First-principles data

We ran PBEsol on a neutral vacancy on the carbon sublattice in trigonal V2Nb4CN5 in P3m1, no. 156 (48-atom cell, from the pure elements) and found that its formation energy is 1.40 eV.
We ran PBEsol on a neutral tellurium-on-selenium antisite defect in rhombohedral BiY8Te4Se3 in R-3m, no. 166 (32-atom cell, from the pure elements) and found that its formation energy is 0.94 eV.
When a neutral indium-on-tellurium antisite defect in hexagonal In3Y10Te3 in P-62m, no. 189 (32-atom cell, from the pure elements) is calculated with BEEF-vdW (remark: doubtful: it includes the strain energy of another functional's geometry), the formation energy is 1.40 eV.
When a neutral vacancy on the tungsten sublattice (next to 3 C and 3 N) in trigonal WTiCN in P3, no. 143 (36-atom cell, from the pure elements) is calculated with r2SCAN (remark: doubtful: the cells may differ in a second way, such as a distortion that only some of them made, so their differences needn't come from the stated change), the formation energy is 6.11 eV.
When a neutral potassium-on-cesium antisite defect in tetragonal PdKCsH2 in I4mm, no. 107 (25-atom cell, from the pure elements) is calculated with LDA (remark: doubtful: it includes the strain energy of another functional's geometry), the formation energy is 0.18 eV.
When a neutral vacancy on the titanium sublattice in tetragonal Ni5TiAs in P4/mmm, no. 123 (28-atom cell, from the pure elements) is calculated with r2SCAN, the formation energy is 3.09 eV.
We ran PET-MAD-S 1.6 (machine-learned potential) on a neutral vacancy on the indium sublattice (site 2 of 3) in rhombohedral Bi3In4 in R-3, no. 148 (28-atom cell, In-rich) and found that its formation energy is 0.09 eV.
When a neutral In vacancy in NaInGe in F-43m (24-atom cell, from the pure elements) is calculated with r2SCAN+SOC, the formation energy is 2.42 eV.
We ran SCAN+rVV10 on a neutral Zn vacancy (site 1 of 4) in Zn4S3Te in R3m (32-atom cell, from the pure elements) (remark: doubtful: it includes the strain energy of another functional's geometry) and found that its formation energy is 2.40 eV.
When a neutral vacancy on the niobium sublattice in tetragonal SnCuNb2 in P4/mmm, no. 123 (32-atom cell, from the pure elements) is calculated with PBEsol+SOC (remark: doubtful: it includes the strain energy of another functional's geometry), the formation energy is 1.51 eV.
We ran HSE06 on a neutral In-on-La antisite in La2Zn3InAl4 in P-4m2 (30-atom cell, from the pure elements) (remark: doubtful: it includes the strain energy of another functional's geometry) and found that its formation energy is 3.70 eV.
We ran r2SCAN on a neutral native platinum interstitial in rhombohedral ZnAu2PtBa6 in R3, no. 146 (30-atom cell, from the pure elements) and found that its formation energy is -1.68 eV.
When a neutral molybdenum-on-tungsten antisite defect (next to 4 Mo and 4 W) in tetragonal MoW3 in P4/mmm, no. 123 (32-atom cell, W-rich) is calculated with PBEsol, the formation energy is 0.04 eV.
We ran AM05 on a neutral Cl-on-Br antisite in RbTlClBr in P4/mmm (32-atom cell, from the pure elements) (remark: doubtful: it includes the strain energy of another functional's geometry) and found that its formation energy is -0.31 eV.
We ran MACE-MPA-0 (machine-learned potential) on a neutral vacancy on the gold sublattice in tetragonal CuAuPt4 in P4/mmm, no. 123 (24-atom cell, from the pure elements) and found that its formation energy is 0.79 eV.
When a neutral yttrium-on-iridium antisite defect in hexagonal GaIr3Y2 in P63/mmc, no. 194 (36-atom cell, from the pure elements) is calculated with SevenNet-0 (machine-learned potential), the formation energy is 1.57 eV.